- LaRhPdP2 [P4/nmm], (100) surface, 6.3 Å film: r²SCAN+SOC work function φ 3.94 eV